Computed values

G0W0@ωB97X-D3(BJ)//ωB97X-D3(BJ) run on gaseous Si(GeH3)(OMe)3, name: (germyl)trimethoxysilane finished: binding energy of occupied level 7 (counted from the highest, with levels of like energy grouped) = 12.7 eV, binding energy of occupied level 8 (counted from the highest, with levels of like energy grouped) = 15.3 eV, binding energy of occupied level 9 (counted from the highest, with levels of like energy grouped) = 15.7 eV, binding energy of occupied level 10 (counted from the highest, with levels of like energy grouped) = 15.9 eV, binding energy of occupied level 11 (counted from the highest, with levels of like energy grouped) = 16.6 eV, binding energy of occupied level 12 (counted from the highest, with levels of like energy grouped) = 17.7 eV
r2SCAN-D4/SMD//B3LYP-D4 run on aqueous reaction Zn(OH)(H2O)2-OSn(OH)3 + HF (Zn-O scission, cluster model of In, Ga, Zn or Sn oxide, e.g. IGZO, ITO), 3 additional explicit H₂O, etchant at 1 mol L⁻¹, path starting with binding of the new group at the metal center (remark: this method missed its lab check; includes the metal's uptake of water; the metal may hold too few waters; forms with a further bridge, which can be much lower, were left out) finished: Gibbs energy of the reactant complex relative to the separated reactants (25 °C) = -119.2 kJ/mol, Gibbs energy of the first transition state relative to the separated reactants (Zn-F forms, 25 °C) = -106.0 kJ/mol, Gibbs energy of the second transition state relative to the separated reactants (Zn-O breaks, 25 °C) = -82.1 kJ/mol, Gibbs energy of the product complex relative to the separated reactants (25 °C) = -101.1 kJ/mol